* Zn₅Pt₃ (Cmmm, #65): DFT-r2SCAN width of the hyperbolic frequency range 0.00 eV, average imaginary part of the interband relative permittivity (800–2500 nm) 35
* InMnBiO₆ (P-31c, #163): r2SCAN+U Curie–Weiss temperature -47 K
* Al₂CoSc₈ (Immm, #71): DFT-r2SCAN magnetization 0.16 T, spin polarization P at the Fermi energy 10 %
* Co₁₀TiB₃ (Fm-3m, #225): DFT-r2SCAN Bader partial charge averaged over Ti sites 1.46 e, Bader partial charge averaged over Co sites 0.00 e, Bader partial charge averaged over B sites -0.49 e
* Nb₂ZrAs (Cmcm, #63): DFT-r2SCAN volume per atom 19 A^3/atom
* TiCuZnIn (Pmmm): DFT-r2SCAN interband ε_2 at 3 eV 14, interband ε_2 at 5 eV 11
* GaAu₆Zr (C2/m, #12): DFT-r2SCAN occupation n_4p per Ga atom 2.5, centre of gravity of the occupied Ga 4p states with respect to the Fermi energy -4.16 eV
* Zn₂Cu₄NiMg (P4/mmm, #123): DFT-r2SCAN color coordinate L* 85, CIELAB red-green coordinate a* 0.00, CIELAB b* (+ yellow, − blue) 9, C*_ab 9
* TiTlCs₂OF₅ (I4mm, #107): DFT-r2SCAN electron DOS mass m_de 29 m_e, conduction band effective density of states N_c at 300 K 3.9e+21 per cm³, splitting between the lowest and second-lowest conduction bands 0.63 eV, hole eff. mass 1.0 m_e, hole DOS effective mass 4.6 m_e, effective DOS N_v (T = 300 K) 2.4e+20 per cm³
* InZn₃Pd₂ (P6/mmm, #191): DFT-r2SCAN occupation n_5p per In atom 2.7, centre of gravity of the occupied In 5p states with respect to the Fermi energy -3.15 eV
* Gd2InSbO7 (Imma): DFT-r2SCAN Bader partial charge averaged over Gd sites 2.20 e, Bader partial charge averaged over In sites 1.99 e, Bader partial charge averaged over Sb sites 3.07 e, Bader partial charge averaged over O sites -1.35 e
* WTa (Imma, #74): DFT-r2SCAN calculated band-gap energy 0.0 eV
* Zn₈Ag₃Mg (P3m1, #156): DFT-r2SCAN V_zz at the Mg nucleus 0.09 ×10²¹ V/m², electric field gradient asymmetry η at the magnesium nucleus 0.00, Mg NQCC (absolute value) 0.423 MHz, position of the highest-frequency peak in the magnesium NQR spectrum 0.127 MHz
* Ni₂CaAs₂ (P-3m1, #164): DFT-r2SCAN formation energy -0.7 eV per atom
* Sr2NiWO6 (I4/m): r2SCAN+U V_zz at the Sr nucleus -3.71 ×10²¹ V/m², electric field gradient asymmetry η at the strontium nucleus 0.00, Sr NQCC (absolute value) 27.4 MHz, position of the highest-frequency peak in the strontium NQR spectrum 4.56 MHz, V_zz at the Ni nucleus 0.60 ×10²¹ V/m², electric field gradient asymmetry η at the nickel nucleus 0.01
* orthorhombic cesium calcium iodide: DFT-HSE06 calculated band-gap energy 5.1 eV
* AlZnSc (Imma, #74): DFT-r2SCAN color coordinate L* 77, CIELAB red-green coordinate a* 1, CIELAB b* (+ yellow, − blue) 5, C*_ab 5
* Ag₂RuY₅ (Pbam, #55): DFT-r2SCAN real part of the dielectric function at 633 nm -0.15, Im(ε) at 633 nm 15
* RuNiP (F-43m, #216): DFT-r2SCAN plasma energy 6.26 eV, Fermi velocity v_F (rms) 6.83 ×10⁵ m/s, ρλ 8.75 ×10⁻¹⁶ Ω m²
* BiSc₃B₄O₁₂ (R32, #155): r2SCAN shifted to the HSE06 gap direct-transition absorption onset at α = 1 × 10⁴ cm⁻¹ 5.37 eV, calculated offset of the absorption onset above the band gap 0.14 eV, direct-transition absorption onset at α = 10 × 10⁴ cm⁻¹ 5.61 eV, direct-transition absorption coefficient α(589 nm) 0.00 per μm, limiting efficiency of a 0.5-micrometre-thick solar cell based on the direct absorption spectrum 0.0 %
* In₃Y₉C₂ (P-3m1, #164): DFT-r2SCAN real part of the dielectric function at 633 nm 4.5, Im(ε) at 633 nm 17
* Sn₃GaIr₄Y₂ (P-4m2, #115): DFT-r2SCAN average imaginary part of the interband relative permittivity (800–2500 nm) 31
* La4BiAsSe2 (P2/m): r2SCAN+rVV10 Se 4p projected DOS at the Fermi level (states/eV per Se atom) 0.052
* Nb5Si (Cmmm): DFT-r2SCAN volume-specific absorption cross-section σ_abs/V of a small sphere in H₂O (400–700 nm) 12 μm²/μm³, volume-specific absorption cross-section σ_abs/V of a small sphere in H₂O (700–1350 nm) 3.0 μm²/μm³